{"compound": "CuV3O8", "space_group": "P-1", "system": "(10-2)-oriented surface, top layer O, then O", "method": "DFT (r2SCAN)", "O surface-atom displacement along the outward normal, referenced to the slab center [Å]": 0.04}
{"compound": "BiS2", "space_group": "C2/m", "system": "(110) surface, ending in Bi over S", "method": "r²SCAN+rVV10", "Bi surface-atom displacement along the outward normal, referenced to the slab center [Å]": -0.17}
{"compound": "TaMoN", "space_group": "P4/nmm", "system": "(101) surface, ending in Ta over MoN", "method": "DFT (r2SCAN)", "Ta surface-atom displacement along the outward normal, referenced to the slab center [Å]": -0.33}
{"compound": "B2 MgRh", "system": "(110)-oriented surface, top layer MgRh, then MgRh", "method": "DFT (r2SCAN)", "Rh surface-atom displacement along the outward normal, referenced to the slab center [Å]": -0.12, "Mg surface-atom displacement along the outward normal, referenced to the slab center [Å]": 0.07}
{"compound": "LiZnPO4·H2O", "space_group": "Pna21", "system": "(010) surface, ending in LiO2H over Zn", "method": "DFT (r2SCAN)", "H surface-atom displacement along the outward normal, referenced to the slab center [Å]": -0.30, "Li surface-atom displacement along the outward normal, referenced to the slab center [Å]": -0.06}
{"compound": "h-BaTiO3", "system": "(10-10)-oriented surface, top layer 2 O, then Ba2Ti2O2", "method": "DFT (r2SCAN)", "O surface-atom displacement along the outward normal, referenced to the slab center [Å]": -0.12}
{"compound": "Ba2Cu2CoO2S2", "space_group": "I4/mmm", "system": "(001) surface, ending in half a plane of Cu over S", "method": "DFT (r2SCAN)", "Cu surface-atom displacement along the outward normal, referenced to the slab center [Å]": -0.53}
{"compound": "Sr8Rh5", "space_group": "Pm-3m", "system": "(111) surface, ending in half a plane of Rh over 4 Sr", "method": "DFT (r2SCAN)", "Rh surface-atom displacement along the outward normal, referenced to the slab center [Å]": -0.97}